Computed values

Calculations on Ga-site Zn (Zn_Ga) (site 2 of 4) in ordered Ga0.5Al0.5Te0.125Se0.875 (P3m1) (substitution level 1/16) with r2SCAN+D3(BJ) yield a lattice parameter along the a axis of 3.799 Å, a c lattice constant of 32.32 Å, an average bond length at the dopant site (4 nearest neighbors) of 2.453 Å and a relative variation of the volume per atom of -0.709 %.

Calculations on N-site S (S_N) (site 2 of 2) in Ta2N (P-31m) (substitution level 1/9) with r2SCAN yield a lattice parameter along the a axis of 5.350 Å, a c lattice constant of 4.973 Å, an average bond length at the dopant site (6 nearest neighbors) of 2.339 Å and a relative variation of the volume per atom of 3.118 %.

Calculations on Hg-site In (In_Hg) in ordered Hg0.5Mg0.5Se0.5Te0.5 (R3m) (substitution level 1/7) with r2SCAN yield a lattice parameter along the a axis of 4.516 Å, a c lattice constant of 21.53 Å, an average bond length at the dopant site (4 nearest neighbors) of 2.696 Å and a relative variation of the volume per atom of 1.097 %.

With r2SCAN, we obtain for VGa2O4 (Imma) a lattice parameter along the a axis of 5.732 Å, a lattice constant b of 6.034 Å and a c lattice constant of 8.427 Å.

Calculations on In5Ga2Sb7 (F222) with r2SCAN yield a lattice parameter along the a axis of 3.194 Å, a lattice constant b of 8.121 Å and a c lattice constant of 57.02 Å.

With PBEsol, we obtain for Cd substituting for Sn (next to 6 In and 6 Sn) in In7Sn5 (Pmm2) (1 in 15) (remark: doubtful: the k-mesh, or the interpolation on it, may be too coarse) a lattice parameter along the a axis of 3.331 Å, a lattice constant b of 10.16 Å and a c lattice constant of 9.194 Å.

Calculations on ordered Mg0.5Zn0.5La2 (P4/mmm) with r2SCAN yield a lattice parameter along the a axis of 3.922 Å and a c lattice constant of 12.24 Å.

Calculations on Sr2Cu2ZrSe5 (C2/m) with r2SCAN yield a lattice parameter along the a axis of 13.59 Å, a lattice constant b of 4.042 Å and a c lattice constant of 9.512 Å.